DFT results

PBEsol predicts that the point defect Li_i⁰ in orthorhombic MoS8W3 (space group Pmm2) (24-atom cell, from the pure elements) (remark: doubtful: it includes the strain energy of another functional's geometry) has a defect formation energy of -0.27 eV.